Calculated properties

1. Ca₃V₂O₈ (#12), Sb on the vanadium site (Sb_V), 1 of 8 replaced: PBEsol theoretical largest eigenvalue gap in the neighborhood of the Fermi level 3.405 eV, theoretical gap between the highest occupied and lowest unoccupied levels 3.405 eV [expt.: undoped Ca3V2O8 (R3c): optical gap = 3.5 eV (fundamental absorption boundary, optical absorption)]